DFT results

crystal; symmetry; case; method; remark; result
amorphous InGaZnO4 (a-InGaZnO4); -; "H atom (neighbours Zn at 1.75 Å (which has 3 O), In at 2.10 Å (5 O); nearest O at 2.62 and 2.79 Å) at interstitial H (charge -1; as H on metal; nearest metals Zn at 1.7 Å, In at 2.1 Å, Zn at 2.9 Å, Ga at 3.0 Å and In at 3.2 Å)"; r2SCAN; "such values missed their lab check, which had only other elements; a learned potential made the glass; usually not the lowest form at this charge; includes a lasting rearrangement of the glass; the sign means little, as η is near 1"; "²H NMR quadrupolar coupling parameter C_Q 0.028 MHz; electric field gradient asymmetry parameter 0.91"
copper (Cu); Fm-3m; freestanding (110) thin film (t = 0.76 nm), 6 atomic planes, ordered array of 5.5 O adatoms per nm² on the upper surface; PBEsol on rescaled r²SCAN geometries; not checked against measurements; E_ads per O atom (vs. ½ O2, negative = exothermic, ZPE excluded) -1.68 eV
Si-Cl acid hydrolysis of SiH2(SiH3)-Cl with H3O⁺ (halogen-etched Si cluster model, aqueous); -; associative attack at 1 molar etchant, with 3 more water molecules included explicitly; ωB97M-V/SMD//B3LYP-D4; "this method missed its lab check; probably too high, as the hydronium must stay beside the bond"; "gas-phase electronic term ΔE‡_gas of the Gibbs energy of activation at 25 °C 101.0 kJ mol⁻¹; continuum solvation contribution to the Gibbs energy of activation at 25 °C -97.3 kJ mol⁻¹; ΔZPE term of the free-energy barrier ΔG‡ at 25 °C 5.6 kJ mol⁻¹; thermal enthalpy term in the activation free energy at 25 °C -5.5 kJ mol⁻¹; entropy correction (-TΔS) to the Gibbs activation energy at 25 °C 62.7 kJ mol⁻¹"
H_i point defect near the interface of a-HfO2 on a-Al2O3; -; depth of 4.6 Å in amorphous Al2O3 from interface 2, 1 O neighbor(s) in charge state +1, 2 Al neighbor(s) in charge state -1; HISS; "one site in one model; shallow levels aren't counted"; "lowest-formation-energy charge state with the Fermi level at the valence band edge of amorphous HfO2 1 e; q at EF = E_CBM of amorphous HfO2 -1 e"
lithium- and hafnium-codoped wurtzite AlN, with 4.17% and 8.33% of cation sites occupied, respectively; -; fully relaxed Al42Hf4Li2N48 supercell, one special quasi-random structure; HSE06; -; longitudinal wave velocity along the c axis at constant electric displacement 9.19 km/s
the reaction Ni(CH2CHCH2)2* + O* → Ni(CH2CHCH2)(CH2CHCH)* + OH* on Ni(111); -; -; r²SCAN+rVV10//rev-vdW-DF2; this method puts whole depositions too far uphill; reaction energy relative to isolated adsorbed species, without coadsorbate interactions -0.49 eV
the gas-phase dissociative electron attachment e⁻ + AsH2Et → AsHEt⁻ + H; -; -; CCSD(T)//ωB97X-D3(BJ); not checked against measurements; thermochemical threshold Eth(0 K) 2.07 eV
a vacancy of O in free-standing monolayer BiOCl; -; -; r²SCAN+rVV10; "one charge is never the lowest in HSE06 (negative U); such values missed their lab check"; "charge-state transition level (+2/+1) referenced to the VBM 2.08 eV; charge-state transition level (+2/+1) under the CBM 1.11 eV; (+2/+1) transition level referenced to vacuum -5.63 eV; charge-state transition level (+1/0) referenced to the VBM 1.87 eV; charge-state transition level (+1/0) under the CBM 1.33 eV; (+1/0) transition level referenced to vacuum -5.84 eV"